r²SCAN gives the NbO-type MoN (110) surface (outermost layer half a layer of Mo2N2, subsurface MoN) an isotropic surface stress f (tensile positive) of 1.3 N/m.
r²SCAN gives the CaCu4P3 (001) surface (No. 123) (outermost layer half a layer of Ca, subsurface P) an isotropic surface stress f (tensile positive) of 2.6 N/m.
r2SCAN+U+rVV10 gives CrCl2F (No. 71) a calculated smallest valence-to-conduction band separation at the same k-point of 2.65 eV.
r²SCAN gives the orthorhombic Mo2NiB2 (011) surface (outermost layer half a layer of Ni, subsurface MoB) a γ_surf of 3.46 J/m^2.
r2SCAN+U gives the cryolite-type Na3VF6 (010) surface (outermost layer F, subsurface F) a magnetization integrated within the sphere around each topmost V atom of 1.49 μ_B.
HSE06 predicts that substitutional F on the S site (FS) in LaInGeS4 (No. 4) (site 2a at 0.01 0.26 0.78) has a transition level (−1/+1) above Ev of 0.97 eV and a transition level (−1/+1) below Ec of 1.20 eV.
r²SCAN predicts that the (001) surface of Ru7IrO16 (Immm) (ending in Ru2O4 over RuIrO4) has a WF of 4.58 eV.
r2SCAN+rVV10 predicts that the CsSmSiS4 (011) surface (No. 19) (outermost layer half a layer of S, subsurface half a layer of Sm, S, Si, half a layer of S and S) (remark: 4f levels left out) has a calculated Eg(surface) of 2.88 eV.
HSE06 predicts that the F-Zn pair (F_i–Zn_In) in cubic In2O3 (remark: Zn_In–F_i(0) can rearrange into a lower defect; the host may rearrange around Zn_In–F_i(0); Zn_In–F_i can rearrange into a lower defect; F_i can rearrange into a lower defect) has an E_bind (neutral pair from neutral constituents, energy released on pairing) of 0.51 eV.
r²SCAN gives the L12-ordered Mn3Ir (100) surface (outermost layer MnIr, subsurface 2 Mn and, on the other side, outermost layer 2 Mn, subsurface MnIr) a mean E_surf of 2.23 J/m^2 and a mean direction-averaged surface stress (tensile positive) of 0.9 N/m.
PBE0 predicts that the Ti-P pair (TiHf–PSi) in HfSiO4 (No. 141) (remark: P_Si–Ti_Hf(-5) may not be converged; some electrons of P_Si(-3) may be the host's own) has an E_bind ((P_Si–Ti_Hf)′′′′′ formed from P_Si′′′ + Ti_Hf′′, energy released on pairing) of -0.78 eV.
r²SCAN gives a neutral N vacancy (VN) in gamma′-Fe3PtN (N-rich) an unrelaxed E_form of 1.09 eV and a change in total magnetic moment of 0.8 μ_B.
DD-RSH-CAM gives O vacancy in Ca2VO4Cl (Pbcm) (site 8e at 0.46 0.23 0.62) (remark: further charges may be stable) a double donor level (+1/+2) above Ev of 2.73 eV, a double donor level (+1/+2) below Ec of 4.07 eV, a donor level (0/+1) above Ev of 4.39 eV and a donor level (0/+1) below Ec of 2.41 eV.
r2SCAN+U gives the (100) surface of SrFe(AsO4)2 (C2/m) (ending in O over O and As) a γ_surf of 0.57 J/m^2.
r²SCAN predicts that the C14 YMg2 (10-10) surface (No. 194) (outermost layer Y2Mg, subsurface 2 Mg) has an isotropic surface stress f (tensile positive) of 0.6 N/m.
HSE06 gives the Ba6ZrO8 (110) surface (No. 225) (outermost layer half a layer of Ba, subsurface 2 O, from the bulk band edges) an electron affinity of -0.44 eV.
DD-RSH-CAM predicts that a Se antisite on the Cd site (SeCd) in Cd3BeSe4 (No. 215) has a double donor level (+1/+2) above Ev of 0.41 eV, a double donor level (+1/+2) below Ec of 2.19 eV, a donor level (0/+1) above Ev of 0.81 eV, a donor level (0/+1) below Ec of 1.79 eV, a transition level (−2/0) above Ev of 2.09 eV and a transition level (−2/0) below Ec of 0.51 eV.
r²SCAN predicts that the (001) surface of YbOs2Si2 (I4/mmm) (ending in half a plane of Yb over Si) has a magnetization integrated within the sphere around each topmost Yb atom of 0.18 μ_B.
HSE06 gives the S-Li pair (SN–LiGa) in GaN a defect magnetic moment μ in the q = +1 state of 2 μ_B, a defect magnetic moment μ in the q = 0 state of 1 μ_B and a defect magnetic moment μ in the q = -1 state of 0 μ_B.
r2SCAN with HSE06 band edges predicts that substitutional Cl on the O site (ClO) in orthorhombic YCoO3 (site 8d at 0.2 0.55 0.69) has a ZPL for capture of a valence-band hole (initial charge state 0) of 2.48 eV, an E_rel (h⁺ capture at q = 0) of 0.25 eV, an average vibrational quantum for hole capture by a center of charge 0 of 60 meV, a Huang–Rhys factor (lower bound) for hole capture in the 0 charge state of 4.1, a classical nonradiative hole-trapping barrier (defect charge 0 before capture) of 5.02 eV and a PL peak position for radiative hole capture by the 0 charge state of 2.23 eV.
r2SCAN with HSE06 band edges gives an O vacancy (VO) in ErMoO4Cl (No. 12) (site 4i at 0.46 0 0.2) (remark: further charges may be stable; 4f levels left out) a double donor level (+1/+2) above Ev of 2.38 eV, a double donor level (+1/+2) below Ec of 1.37 eV, a donor level (0/+1) above Ev of 3.12 eV and a donor level (0/+1) below Ec of 0.63 eV.
r2SCAN with HSE06 band edges gives an O vacancy (VO) in Ba4Ga2O7 (No. 14) (site 4e at 0.01 0.66 0.18) (remark: further charges may be stable) an emission FWHM at 300 K for hole capture in charge state 0 of 0.65 eV.
r²SCAN predicts that the vacancy-C pair (VB–CN) in zinc-blende BN (remark: C_N–v_B can rearrange into a lower defect) has an E_bind ((C_N–V_B)^{×} formed from C_N^{×} + V_B^{×}, energy released on pairing) of 1.90 eV, an E_bind ((C_N–V_B)′ formed from C_N′ + V_B^{×}, energy released on pairing) of 0.99 eV and an E_bind ((C_N–V_B)′′ formed from C_N′ + V_B′, energy released on pairing) of 0.45 eV.
r²SCAN predicts that the Heusler Co2ZrSn (111) surface (No. 225) (outermost layer half a layer of Zr, subsurface Co) has an isotropic surface stress f (tensile positive) of 1.0 N/m.
r²SCAN gives the (0001) surface of Sc3PtAl3Ge2 (P-62m) (ending in Sc3Pt over Al3Ge2) a WF of 3.90 eV.
r2SCAN with HSE06 band edges gives substitutional K on the Ba site (KBa) in BaAuSF (No. 67) an acceptor level (−1/0) above Ev of 0.05 eV and an acceptor level (−1/0) below Ec of 2.31 eV.
HSE06 predicts that the NiGaCr4Se8 (100) surface (No. 216) (outermost layer half a layer of Ni, subsurface Cr2Se4, from the bulk band edges) has a valence band maximum below the vacuum level of 5.67 eV.
r2SCAN+rVV10 gives V2Se9 (C2/c) an energy above the ground-state hull of 0.0 meV atom⁻¹, a cohesion energy of 3.58 eV per atom and a density of 4.98 g/cm^3.
r²SCAN gives the (Al_W + W_Al) defect complex in WAl4 (No. 8) (charge: 0) a formation energy of a close antisite pair of 1.17 eV.
r2SCAN+rVV10 gives the C10H20CaN2O8S2 (011) surface (No. 2) (outermost layer O, subsurface 2 H) a cleavage energy of 31.3 meV/Å^2, an energy of filled surface states above the top of the valence band of 0.29 eV, a lowest empty surface level below the bottom of the conduction band of 0.23 eV and an isotropic surface stress f (tensile positive) of 0.2 N/m.
r²SCAN predicts that the In-In pair (InSn–InSn) in rutile SnO2 (No. 136) has a double acceptor level (−2/−1) above Ev of 0.43 eV.
r²SCAN gives Nb and Si on each other's sites in Nb5Si3 (I4/mcm) (charge: 0) a formation energy of a close antisite pair of 4.31 eV.